We ran DFT-r2SCAN on Hf4Rh5Sn4 (space group P-43m) and found that its magnetic moment per atom is 0.07 μ_B/atom.